First-principles data

trigonal InTiIrO<sub>5</sub> (P3m1, no. 156) | r2SCAN+U | volume 11.8 Å³/atom
In2GeTe4 (P21) | r2SCAN+rVV10 | volume 32.6 Å³/atom